{"formula": "LaRu3Pb2", "sg": "P6/mmm, hexagonal", "xc": "RPBE", "density of states within about 0.2 eV of the Fermi energy [states/eV per atom]": 1.169, "degree of spin polarisation around E_F [%]": -23.97, "largest local magnetic moment (spin contribution) [μ_B]": 0.417}
{"formula": "NaAgLi2H8N4", "sg": "C2, monoclinic", "xc": "GGA-PBEsol", "computed E_g [eV]": 2.18}
{"formula": "WMo", "sg": "Cmme, orthorhombic", "case": "ε_biax = +2% in the (010) plane, all other strains zero", "xc": "MACE-MPA-0 (machine-learned potential)", "E(ε) − E(0) [meV per atom]": 27.64, "direction-averaged in-plane stress σ_ip (positive for tension) [GPa]": 13.03}
{"formula": "cubic barium titanium oxide", "sg": "Pm-3m, cubic", "case": "+2% axial strain in the [111] direction", "xc": "r²SCAN", "harmonic average of the effective mass of holes over crystal directions [m0]": 1.166, "E(ε) − E(0) [meV per atom]": 4.806, "uniaxial stress (+ tensile, − compressive) [GPa]": 6.219}
{"formula": "Ta3WC4", "sg": "C2/m, monoclinic", "case": "+3% isotropic strain within the (001) plane", "xc": "PBEsol+SOC", "computed E_g [eV]": 0.00}
{"formula": "VSnSe4", "case": "isolated sheet, +1.6% equibiaxial in-plane strain", "xc": "GGA-PBE", "computed E_g [eV]": 0.00}
{"formula": "HgZn", "sg": "P-6m2, hexagonal", "xc": "r2SCAN+D3(BJ)", "computed E_g [eV]": 0.00}
{"formula": "ZrVMoSi6", "sg": "P2, monoclinic", "xc": "rev-vdW-DF2", "remark": "doubtful: it includes the strain energy of another functional's geometry", "formation energy [eV/atom]": -0.44}
{"formula": "La2ZnTi3O10", "sg": "I-4m2, tetragonal", "case": "ε_biax = +1.6% in the (110) plane, all other strains zero", "xc": "PET-OMAD-S (machine-learned potential)", "E(ε) − E(0) [meV per atom]": 5.778, "direction-averaged in-plane stress σ_ip (positive for tension) [GPa]": 4.589}
{"formula": "TaMoS4", "sg": "Cm, monoclinic", "xc": "DFT-LDA", "density of states within about 0.2 eV of the Fermi energy [states/eV per atom]": 0.457}
{"formula": "Fe6Zn2CSe", "sg": "P4/mmm", "xc": "GGA-PBEsol", "mass density [g cm⁻³]": 7.002, "average nearest-neighbor distance ⟨d_NN⟩ [Å]": 2.109, "lattice constant a [Å]": 4.084, "unit cell dimension c [Å]": 7.917, "mean distance between the Fe site and its first-shell neighbors [Å]": 1.986}
{"formula": "LiPd2FeO4", "sg": "C2/m, monoclinic", "xc": "GGA-PBE", "net magnetization [μB per atom]": 0.29}